Within r2SCAN meta-GGA, Mn2 Nb1 Si2 Ti1 in Pmn21, orthorhombic is found to have a formation energy of -0.62 eV per atom.

TiW2N3 in R32 was studied in r2SCAN meta-GGA, where its formation energy equals -0.91 eV per atom.